Simulation summary

Q: What does DFT-r2SCAN give for hexagonal IrPtZn4Ge2 [#187]?
A: The field gradient Vzz (Ir) is 2.23 ×10²¹ V/m², the field gradient's asymmetry (Ir) is 0.00, the quadrupole coupling size (Ir) is 43.9 MHz, the highest NQR line (Ir) is 22.0 MHz, the field gradient Vzz (Pt) is 5.01 ×10²¹ V/m² and the field gradient's asymmetry (Pt) is 0.00.